First-principles data

rhombohedral BFO [R3c] (+1.2% biaxial strain in the (0001) plane) was studied in WC, where its m$_{e}$* equals 3.20 m_e.